{"compound": "Ga₂SiS(110) slab", "space_group": "I4̄2d, No. 122", "system": "5.9 Å film", "method": "HISS", "remark": "doubtful: it includes the strain energy of another functional's geometry", "E_surf [J/m²]": 0.86}
{"compound": "Co₆TaSi₆(101̄1) slab", "space_group": "P6/mmm, No. 191", "system": "3.6 Å film", "method": "r²SCAN", "E_surf [J/m²]": 2.16}
{"compound": "TaZrAlO₆(100) slab", "space_group": "P4₂nm, No. 102", "system": "7.0 Å film", "method": "MS0", "remark": "doubtful: it includes the strain energy of another functional's geometry", "E_surf [J/m²]": 1.24}
{"compound": "CuNiBa₆(101̄0) slab", "space_group": "P3̄1c, No. 163", "system": "13.2 Å film", "method": "SG4", "remark": "doubtful: it includes the strain energy of another functional's geometry", "E_surf [J/m²]": 0.38}
{"compound": "Co3Al", "space_group": "Fm-3m", "system": "(110) surface, 4.0 Å film", "method": "HSE", "remark": "doubtful: it includes the strain energy of another functional's geometry", "E_surf [J/m²]": 1.90}
{"compound": "InZr₄C₂S(112̄0) slab", "space_group": "P6̄m2, No. 187", "system": "8.4 Å film", "method": "WC", "remark": "doubtful: it includes the strain energy of another functional's geometry", "E_surf [J/m²]": 2.35}
{"compound": "In₂Ca₂SrGe(010) slab", "space_group": "Cmcm, No. 63", "system": "17.5 Å film", "method": "HSE", "remark": "doubtful: it includes the strain energy of another functional's geometry", "E_surf [J/m²]": 0.43}
{"compound": "AlAu₆Pd₂(100) slab", "space_group": "C2/m, No. 12", "system": "14.1 Å film", "method": "vdW-DF3-opt2", "remark": "doubtful: it includes the strain energy of another functional's geometry", "E_surf [J/m²]": 1.23}
{"compound": "ZnMg₄Ca₂(0001) slab", "space_group": "R3̄m, No. 166", "system": "14.8 Å film", "method": "r²SCAN", "E_surf [J/m²]": 0.66}
{"compound": "Sn₂Cu₄Sr(101) slab", "space_group": "I4/mcm, No. 140", "system": "11.2 Å film", "method": "PET-OMAD-S (machine-learned potential)", "E_surf [J/m²]": 0.96}
{"compound": "FeNb₂O₆ (iron(II) niobate)", "space_group": "C2/m, No. 12", "system": "(001) face, 17.9 Å film", "method": "PET-OMat-S (machine-learned potential)", "E_surf [J/m²]": 0.76}
{"compound": "PtPd5", "space_group": "C2/m", "system": "(010) surface, 16.5 Å film", "method": "GGA-PBEsol", "E_surf [J/m²]": 1.98}
{"compound": "SnPb₃Se₄(110) slab", "space_group": "P4/mmm, No. 123", "system": "6.1 Å film", "method": "HSE", "E_surf [J/m²]": 0.07}
{"compound": "Ga₂In₂S₃Se₃(100) slab", "space_group": "C2, No. 5", "system": "19.0 Å film", "method": "GGA-PBEsol", "E_surf [J/m²]": 0.33}
{"compound": "HgCdMg₂Te₄(112̄0) slab", "space_group": "P3m1, No. 156", "system": "11.4 Å film", "method": "r²SCAN", "E_surf [J/m²]": 0.26}
{"compound": "In4SbSe3", "space_group": "I4/mmm", "system": "(100) surface, 8.8 Å film", "method": "r²SCAN", "E_surf [J/m²]": 0.33}